Computed values

At the PBE0-D3(BJ) level, the gas-phase reaction Ga(NEt2) → GaH + EtN=CHMe (remark: not checked against measurements) shows a reaction enthalpy at 298 K of 164.5 kJ/mol and a ΔS(298 K, 1 bar) for the reaction of 161 J/(mol K). At the transition-state theory on optB88-vdW//r2SCAN+rVV10 level, tris(dimethylamino)(methyl)silane adsorbed on pristine (100) surface of TiN (at a gas pressure of 10 Pa, in a 1.16 nm² simulation cell) (remark: not checked against measurements) shows a log10(θ) at adsorption-desorption equilibrium for the intact molecule, 250 °C, reactions ignored of -6.2. According to DFT (r2SCAN), an O atom (bonded to 2 In and 1 Zn; 3.26 Å from the defect) at an O vacancy (charge +2; the missing O was bonded to 1 In, 1 Ga and 1 Zn; nearest metals Zn at 2.1 Å, Ga at 2.4 Å, In at 2.5 Å, In at 3.0 Å and Zn at 3.0 Å) in amorphous oxide with a metal composition of In:Ga:Zn = 4:2:3 (remark: not checked against measurements; a learned potential made the glass; without the cell's charged background, about 0.2 eV higher per unit of positive charge; with the core hole its sign may differ) has an O 1s binding energy shift without final-state effects, relative to the O average in the defect-free film of 0.09 eV and an initial-state O 1s core-level binding energy shift relative to the same atom in the defect-free structure of 0.18 eV. According to r2SCAN+rVV10, rock-salt GaN with 6.25% of the cations replaced by Mg and 2.08% of the N atoms removed for charge neutrality (σ = 0, single SQS configuration, Ga45Mg3N47) has a Ga effective coordination number of 5.8, an average bond length of Ga of 2.098 angstrom, a Mg effective coordination number of 5.9, an average bond length of Mg of 2.188 angstrom, a N effective coordination number of 5.9 and an average bond length of N of 2.103 angstrom. According to RPBE, O trapped at a vacancy in Co in Fm-3m (ferromagnetic) (remark: not checked against measurements) has a log₁₀ cv for 50% O trapping at 100 °C (cv in vacancies per host atom) of -14.3, a log₁₀ cv for 50% O trapping at 400 °C (cv in vacancies per host atom) of -8.3 and a log₁₀ cv for 50% O trapping at 800 °C (cv in vacancies per host atom) of -5.6. At the self-consistent HSE06 on r2SCAN+rVV10 geometries level, a shorted capacitor of wurtzite Al0.67Sc0.33N (0001) between Pd(111) electrodes (8 cation planes thick, ordered alloy with zigzag chains of the rarer cation, fcc Pd strained to fit the film, abrupt single-domain model) (remark: not checked against measurements; a hybrid is unreliable in the metal) shows an out-of-plane E-field in the film (negative if depolarizing) of -1.6 MV/cm. At the rev-vdW-DF2 level, the reaction CH3CHCHC* → CH3CCHC* + H* on Ni/Si-terminated NiSi(010) (axes b < a < c) (remark: not checked against measurements) shows a ΔEr (each adsorbed species calculated separately) of 0.10 eV. At the DFT (r2SCAN) level, an O atom (neighbours Ga at 1.85 Å (which has 4 O), In at 2.08 Å (3 O), In at 2.26 Å (6 O); 3.91 Å from the defect) at an O vacancy holding one H (charge -1; as H on metal; the missing O was bonded to 1 In and 3 Zn; nearest metals Zn at 1.7 Å, Zn at 1.9 Å, Zn at 2.6 Å, In at 3.1 Å and Ga at 3.3 Å) in amorphous InGaZnO4 (remark: such values missed their lab check; a learned potential made the glass; metals trap two of the electrons, and in HSE06 such forms are almost never as stable as charge +1) shows a nuclear quadrupole coupling constant C_Q of ¹⁷O of -3.12 MHz and an asymmetry parameter η of the electric field gradient tensor of 0.70. At the PBEsol on rescaled r2SCAN geometries level, a freestanding 1.05-nm-thick (110)-oriented thin film of RuAl (ruthenium aluminide) in Pm-3m, cubic (5-atomic-layer slab, ordered F adsorption on the top side at a coverage of 7.9 × 10¹⁴ atoms/cm²) (remark: functionals differ widely on its moments) shows a density of states at the Fermi energy per conductor atom of 1.01 states/(eV atom). According to ωB97M-V, the gas-phase reaction Se(OtBu)2 + NH3 → Se(NH2)(OtBu) + tBuOH has an imaginary frequency of the transition state (absolute value) of 226 cm^-1, a breaking N-H bond length in the transition state of 1.525 angstrom, a breaking Se-O bond length in the transition state of 2.053 angstrom, an O-H distance of the forming bond at the TS of 1.042 angstrom and a Se-N distance of the forming bond at the TS of 2.093 angstrom. At the HSE06-D3(BJ)//r2SCAN+rVV10 level, the reaction AsH3(g) → AsH2* + H* (dissociative adsorption) at the two atoms of one dimer (bare Ge and bare Ge) on clean silicon(001)-2×1 with its top two layers of germanium (2.36 nm² surface cell) (remark: r2SCAN+rVV10 missed its lab check on barriers) shows a barrier height referenced to the adsorbed state of 0.91 eV, a ΔE‡ measured from the infinitely separated reactants of -0.10 eV and a reverse activation energy of 1.73 eV. At the r2SCAN ΔSCF on r2SCAN+rVV10 geometries level, a Zn atom (in C2H5Zn; bonded to C, and to 3 Ru of the surface) of the adsorbed product of the step ZnEt2 → ZnEt* + Et* on clean Ru(0001) surface (adsorbate coverage of 0.99 per nm²) (remark: not checked against measurements; the product may have lower forms) shows a core-level Zn 2p3/2 binding-energy shift (relative to Zn bonded to 2 C in gaseous ZnEt2, after adding the adsorbate-free surface's work function) of -2.54 eV, an initial-state part of the Zn 2p3/2 shift (relative to Zn bonded to 2 C in gaseous ZnEt2, after adding the adsorbate-free surface's work function) of 0.59 eV and a final-state (screening) part of the Zn 2p3/2 shift (relative to Zn bonded to 2 C in gaseous ZnEt2, after adding the adsorbate-free surface's work function) of -3.13 eV.